Simulation summary

FeCo47Si23B in Pm / r²SCAN / net magnetization: 0.55 μ_B/atom